Simulation summary

formula, system, theory, remark, "ΔE_seg (reference: solute at its most stable site in bulk Ru, negative = favourable) [eV]"
"interstitial oxygen at an asymmetric 64° grain boundary in hexagonal close-packed ruthenium, boundary planes (8 -9 1 12)/(3 2 -5 -18)", "MLFF-screened site, rank 116 out of 159 counting from the most stable, areal solute concentration 0.8 atoms/nm²", r2SCAN, not checked against measurements, -0.55